{"compound": "fluorinated rutile GeO₂(110) slab with a terminal F density of 5.6 nm⁻² and a bridging F density of 5.6 nm⁻²", "system": "etch step *GeF2 + *O + HF(g) + H2O(g) → *GeF2-F + *O-H + H2O(g) (HF splitting its H-F bond over GeF2 and O, with H2O as the proton's relay), initial-state d(Ge–O) = 1.84, 1.84, 1.86, 1.86 Å, d(Ge–F) = 1.92, 1.92 Å, 1.07 nm² surface cell", "method": "HSE06-D3(BJ)//r2SCAN+rVV10", "remark": "other bonds change too; sensitive to the slab's thickness; the saddle covers only part of the step", "calculated gap of the thin slab with its surface states (at the transition state) [eV]": 4.04}